Calculated properties

[DFT-PBEsol] Ba3HfSn2O9 [P4/mmm], +1% uniaxial strain parallel to [110]: lattice parameter a = 4.153 Å, c-axis lattice parameter = 12.33 Å, calculated density = 7.588 g/cc, mean nearest-neighbour distance = 2.234 Å, shortest O–neighbor distance in the first coordination shell = 2.051 Å, d_max from O to its first coordination shell = 2.077 Å